First-principles data

formula	symmetry	functional	shear modulus of elasticity [GPa]	modulus of elasticity in tension [GPa]	experiment
Mo$_3$AuS$_6$	P-6m2, hexagonal	r2SCAN+rVV10	40	100	-
Ir4TmB4	#137	PBE	94.9	254	-
CuTiGe	P6$_3$/mmc, hexagonal	r2SCAN	80	203	-
SnPdEr	P-62m, hexagonal	PBE	33	89	-
Eu2GaO4	I4/mmm	r2SCAN+rVV10	87	224	-
PtPbF$_6$	R-3m, rhombohedral	r2SCAN	21	57	-
CsCl-type MgY	-	PBE	21	54	shear modulus 26.8 GPa (Voigt average from measured stiffnesses)
Co$_3$Sc$_3$Ge$_2$Si	P-62m, hexagonal	r2SCAN	78	193	-